Calculated properties

Calculations on tetragonal MgBeH4 (I41/amd) with r2SCAN yield a nearest neighbours (Be–H) of 1.43 Å and a nearest neighbours (Mg–H) of 1.99 Å.